According to DFT-r2SCAN, CaH (Fm-3m) has a mass density of 2.01 g/cm³, a ΔE vs. competing phases of 310 meV/atom, an atomisation energy per atom of 2.40 eV per atom and a total density of states (TDOS) at E<sub>F</sub> of 0.65 per eV per atom.
According to DFT-PBEsol, KPb<sub>4</sub>S<sub>5</sub> (I4/m) has a formation energy of -0.60 eV per atom.
At the DFT-r2SCAN level, fergusonite LuNbO<sub>4</sub> (C2/c) shows a highest zone-centre vibrational wavenumber excluding the longitudinal-optical (LO) shift of 812 cm-1, a dominant Raman peak position (120–400 cm⁻¹ window) of 324 cm-1, a dS/dΩ of the strongest Raman line within 120–400 cm⁻¹ of 274.1 10⁻⁹ per cm and steradian, a total Raman dS/dΩ (non-LO modes, 120–400 cm⁻¹) of 615.9 10⁻⁹ per cm and steradian and a contribution of the strongest Raman mode between 120 and 400 cm⁻¹ to the total peak area above 50 cm⁻¹ (without longitudinal optical modes) of 19 %.
At the DFT-r2SCAN level, Ca<sub>3</sub>La<sub>2</sub>Ge<sub>3</sub>O<sub>12</sub> (Ia-3d) shows a magnetization M of 0.00 Bohr magnetons per atom.
At the DFT-HSE06 level, KNa<sub>2</sub>H<sub>3</sub> (C2/m) shows a computed electronic band gap of 4.42 eV.
According to DFT-PBEsol, CaCoB4 (Cmmm) has a magnetization M of 0.00 Bohr magnetons per atom.
At the DFT-PBEsol level, Ba<sub>8</sub>Pt<sub>3</sub>As (P-3m1) shows a cell volume per atom of 45.0 Å³ per atom.
At the DFT-PBEsol level, NaSi<sub>2</sub>BO<sub>6</sub> (P4<sub>3</sub>) shows an ion-clamped dielectric constant of 2.55, a lowest optical phonon frequency at Γ of 66 cm-1, a wavenumber of the highest vibrational mode at the Brillouin zone center with TO–LO splitting of 1199 cm-1 and a negative-permittivity bandwidth in the 770–1250 cm⁻¹ range of 141 cm-1.
At the DFT-r2SCAN level, BiTeCl (P21/m) shows an ion-clamped dielectric constant of 7.91.
At the DFT-HSE06 level, CrSeCl (Pmmn) shows a computed electronic band gap of 1.05 eV.
According to DFT-PBEsol, Zr<sub>3</sub>Re<sub>3</sub>SiP<sub>2</sub> (P-62m) has a smallest principal value of the phonon-limited resistivity tensor at room temperature of 26.95 uOhm cm, a resistivity anisotropy ρ<sub>max</sub>/ρ<sub>min</sub> of 3.03, an electron-phonon resistivity at 77 K in the Ziman approximation of 6.64 uOhm cm, a phonon-limited (1/ρ)(dρ/dT) at room temperature of 0.376 % per K, an electron momentum relaxation time at room temperature (Drude model) of 12.4 fs and a plasma frequency (PBEsol) of 2.84 eV.
At the DFT-r2SCAN level, NaPF6 (R-3m) shows a magnetization M of 0.00 Bohr magnetons per atom.
According to DFT-r2SCAN, BaCa<sub>3</sub>Zr<sub>4</sub>O<sub>12</sub> (R3) (remark: without LO-TO splitting) has a highest optical phonon frequency at Γ of 743 cm-1.
According to DFT-r2SCAN, Li<sub>3</sub>B<sub>2</sub> (I4<sub>1</sub>/amd) has a formation energy of 0.04 eV per atom.
At the DFT-r2SCAN level, Y<sub>3</sub>ZnC (Cmcm) shows a mass density of 5.00 g/cm³, a ΔE vs. competing phases of 41 meV/atom, an atomisation energy per atom of 4.65 eV per atom and a total density of states (TDOS) at E<sub>F</sub> of 0.69 per eV per atom.
According to DFT-r2SCAN, AgCl (P6<sub>3</sub>/mmc) (temperature: 300, carriers: holes, doping: 19) has a fraction of hole scattering due to polar phonons in the pure crystal at room temperature of 97 %, a valence-band deformation potential of 3.4 eV and an electronic dielectric constant supplied to AMSET of 4.5.